1. tellurobismuthite (bismuth telluride), Ir dopant on a Bi site: DD-RSH-CAM d$_{min}$(Ir–Te), q = 0 2.68 Å, Ir off-site displacement, q = 0 0.32 Å